Computed values

1. GaHgSb₂Zn [P2/m, #10]: DFT-r2SCAN average DOS within approximately ±0.2 eV of the Fermi level 0.391 states/eV per atom
2. Sb₂SeTe₂, isolated sheet, +0.8% in-plane biaxial strain: DFT (LDA) (remark: doubtful) electron affinity 4.43 eV
3. O₆Sc₂SnSr [R32, #155]: PBE0 theoretical lowest direct bandgap 3.656 eV
4. TiSi [Cmmm], -1.6% uniaxial strain along [001]: LDA (VWN) average DOS within approximately ±0.2 eV of the Fermi level 0.615 states/eV per atom
5. MnRu [Pm-3m, #221]: WC theoretical VBM–CBM gap 0.00 eV
6. omega-tantalum metal: PET-OMAD-S (machine-learned potential) ΔE vs. BCC 232.7 meV per atom
7. Hf5P5O2 [C2/m]: DFT-r2SCAN average DOS within approximately ±0.4 eV of the Fermi level 0.195 states/eV per atom
8. GeO₈SiSn₂ [C2, #5], +3% uniaxial deformation along [100], cell otherwise fixed: mBJ theoretical VBM–CBM gap 4.85 eV
9. Cr₂O₃S₃Y₂ [P-4m2, #115]: DFT-PBE theoretical VBM–CBM gap 0.00 eV
10. BiNa₂O₆Sb [R3, #146], (0001)-plane biaxial strain: -1%: DFT-PBE theoretical VBM–CBM gap 1.65 eV
11. zinc-blende AlP [F-43m]: GLLB-SC hole conductivity effective mass (directional harmonic mean) 0.391 m0
12. indium(III) antimonide [P6₃mc, #186], constrained to the GaSb lattice: DFT-PBE ⟨dNN⟩ 2.690 Å, average nearest-neighbor distance at the 4-coordinate In site 2.691 Å